Q: What does HSE06 hybrid DFT give for H(i)[0] in CaPb4S5 (I4/m) (40-atom cell)?
A: The calculated largest eigenvalue gap in the neighborhood of the Fermi level is 1.573 eV and the calculated highest occupied to lowest unoccupied eigenvalue gap is 0.000 eV.

Task: estimate the vdW-DF-C09 result for ScInGa2N4 (C2/m).
Answer: calculated largest eigenvalue gap in the neighborhood of the Fermi level 1.485 eV and calculated highest occupied to lowest unoccupied eigenvalue gap 1.485 eV

Q: What does r2SCANh give for Co(Rh) in Mg2RhBiO6 (R3) (1 in 4) (remark: doubtful)?
A: The calculated largest eigenvalue gap in the neighborhood of the Fermi level is 1.356 eV.

Task: estimate the HSE12s result for As(Sb) (site 1 of 3) in Al2PSb (Cm) (16.7% As).
Answer: calculated largest eigenvalue gap in the neighborhood of the Fermi level 1.382 eV and calculated highest occupied to lowest unoccupied eigenvalue gap 1.382 eV

Task: estimate the DD-r2SCANH result for SiSn (P3m1).
Answer: calculated largest eigenvalue gap in the neighborhood of the Fermi level 0.803 eV and calculated highest occupied to lowest unoccupied eigenvalue gap 0.803 eV

Q: What does HSE06 hybrid DFT give for Pb7Se3Te4 (Cm)?
A: The calculated largest eigenvalue gap in the neighborhood of the Fermi level is 0.961 eV and the calculated highest occupied to lowest unoccupied eigenvalue gap is 0.961 eV.

Task: estimate the HSE06+D3 result for Cd(Sn)[0] (site 2 of 2) in MgCd3Sn2O6 (Pm) (24-atom cell).
Answer: calculated largest eigenvalue gap in the neighborhood of the Fermi level 1.371 eV and calculated highest occupied to lowest unoccupied eigenvalue gap 1.371 eV

Task: estimate the HSE06 hybrid DFT result for MgCd5Te6 (R3).
Answer: calculated largest eigenvalue gap in the neighborhood of the Fermi level 1.813 eV and calculated highest occupied to lowest unoccupied eigenvalue gap 1.813 eV